Simulation summary

- Ag3Li [Imm2]: LAK (remark: doubtful: it includes the strain energy of another functional's geometry) energy of mixing from Li and Ag in the P63/mmc structure -56.15 meV/atom